orthorhombic ordered Ga0.5Al0.5As (Ima2); PBE; D_calc: 4.303 g cm⁻³; mean nearest-neighbour (NN) spacing: 2.486 Å; cell parameter a: 8.134 Å; lattice parameter b: 8.133 Å; c lattice constant: 11.51 Å
orthorhombic ordered Hf0.25Zr0.75Si (Pmma); LDA; D_calc: 6.865 g cm⁻³; mean nearest-neighbour (NN) spacing: 2.712 Å; cell parameter a: 3.849 Å; lattice parameter b: 7.665 Å; c lattice constant: 9.258 Å; mean bond length between the Zr site and its 12 nearest neighbours: 2.914 Å
trigonal GeSc4Te7 (P-3m1); rev-vdW-DF2; D_calc: 5.435 g cm⁻³; mean nearest-neighbour (NN) spacing: 2.888 Å; cell parameter a: 4.129 Å; mean bond length between the Sc site and its 6 nearest neighbours: 2.942 Å
Mg2ZrSnO6 (Fm-3m); PBEsol; D_calc: 4.501 g cm⁻³; mean nearest-neighbour (NN) spacing: 2.173 Å; cell parameter a: 8.058 Å; mean bond length between the Mg site and its 12 nearest neighbours: 2.849 Å